Compound & Space group & System & Method & Remark & Result \\
\hline
Sr$_3$Rh$_8$B$_6$ & Fmmm & (0 0 1) face, SrB$_2$ termination above 3 Rh & r²SCAN & - & electron work function 1.30 eV \\
wurtzite AlN & P63mc & Mg on Al's site next to a vacancy of Al & PBE0 & Mg_Al–v_Al can rearrange into a lower defect; v_Al can rearrange into a lower defect & binding energy of the complex (Mg$_{Al}^{-1}$ + Vac$_{Al}^{+1}$ ⇌ (Mg$_{Al}$-Vac$_{Al}$)$^{0}$, isolated defects minus complex) 0.49 eV; binding energy of the complex (Mg$_{Al}^{-1}$ + Vac$_{Al}^{0}$ ⇌ (Mg$_{Al}$-Vac$_{Al}$)$^{-1}$, isolated defects minus complex) 0.00 eV; binding energy of the complex (Mg$_{Al}^{-1}$ + Vac$_{Al}^{-1}$ ⇌ (Mg$_{Al}$-Vac$_{Al}$)$^{-2}$, isolated defects minus complex) -0.29 eV; binding energy of the complex (Mg$_{Al}^{-1}$ + Vac$_{Al}^{-2}$ ⇌ (Mg$_{Al}$-Vac$_{Al}$)$^{-3}$, isolated defects minus complex) -0.81 eV \\
Sr$_6$CaZr(BO$_3$)$_6$ & R$\bar{3}$ & (10$\bar{1}$1) face, O termination above B, from the bulk band edges & r²SCAN & - & E$_{vac}$ − E$_{VBM}$ 6.83 eV \\
Ba$_4$Ga$_4$SnSe$_{12}$ & P$\bar{4}$2$_1$c & (0 0 1) face, 2 Se termination above 2 Se, from the bulk band edges & HSE06 & - & E$_{vac}$ − E$_{VBM}$ 6.26 eV \\
CdO & Fm-3m & (111) surface, ending in half a plane of O over Cd & r²SCAN & - & electron work function 6.35 eV \\
Fe0.25Al0.75F3 & R-3c & random alloy & r2SCAN+U & - & average Fe–F nearest-neighbor distance 1.92 angstrom; average Al–F nearest-neighbor distance 1.81 angstrom \\
Sn$_3$O$_4$ & P2$_1$/c & O-site N, Wyckoff site 4e at 0.1, 0.2, 0.72, growth conditions giving the lowest defect formation energy & r2SCAN+rVV10 with HSE06 band edges & further charges may be stable & energy of defect formation with the Fermi level at the gap centre 2.07 eV \\
BaCrF$_5$ & P2$_1$2$_1$2$_1$ & (0 1 0) face, half a plane of F termination above BaCrF, F, half a plane of F and F & r2SCAN+U & - & shift of the outer F atoms toward the vacuum, relative to the slab midplane -0.27 angstrom \\
Na$_3$NiH$_5$ & Cmcm & (1 1 1) face, Na termination above Na and 2 H, from the bulk band edges & r²SCAN & - & conduction band minimum below the vacuum level 1.95 eV \\
LaCuW$_2$O$_8$ & P$\bar{1}$ & neutral O vacancy defect, 2i site at (0.48, 0.83, 0.01), O-rich conditions & r²SCAN & - & energy of formation with atoms fixed at their unrelaxed positions 5.35 eV; net magnetic moment change Δμ 0.0 Bohr magnetons \\
Bi3Te4 & R-3m & (01-12) surface, ending in Te over Te and Bi & r2SCAN+rVV10 & - & electron work function 4.36 eV \\
In3GaP4 & P-43m & O on P's site & r2SCAN with HSE06 band edges & - & emission FWHM at 300 K for hole capture in charge state 0 0.27 eV \\
LiTl$_2$AsS$_4$ & Fddd & - & HSE06 & - & calculated band gap of the monolayer 3.05 eV \\
4H-SiC & P6$_3$mc & complex of a F interstitial defect and C-site B & r²SCAN & B_C–F_i(+4) may not be converged & transition level (+4/+2) above E$_v$ -0.12 eV \\
Y$_6$Ge$_2$Te$_3$S & C2/m & (1 0 0) face, Y termination above GeTe & r2SCAN+rVV10 & - & electron work function 3.59 eV \\
PrOBr & P4/nmm & Pr-site Zr & r2SCAN+rVV10 with HSE06 band edges & - & unpaired electron count excluding 4f shells at charge +1 0.00; unpaired electron count excluding 4f shells at charge 0 1 \\